Q: What does r2SCAN shifted to the HSE06 gap give for PuPtAgO₆ (space group P-31c)?
A: The RI (long-wavelength limit) is 3.28, the high-frequency dielectric constant is 10.8, the index of refraction n for 589 nm light is 2.75, the long-wavelength refractive-index anisotropy is 0.400, the Δn at 589 nm is 0.232 and the lowest photon energy with direct absorption coefficient α_dir ≥ 1 μm⁻¹ is 1.04 eV.

Q: What does r2SCAN meta-GGA give for Ag₂Th (space group P6/mmm)?
A: The unscreened plasma energy of the conduction electrons is 4.03 eV, the lowest principal unscreened plasma frequency is 3.92 eV, the lowest plasmon energy ħω_pl is 11.30 eV, the localized surface plasmon resonance quality factor −ε1/ε2 at 633 nm is 0.77, the opaque-surface solar absorptance α_sol is 34 % and the daylight transmittance of a 10 nm film is 30 %.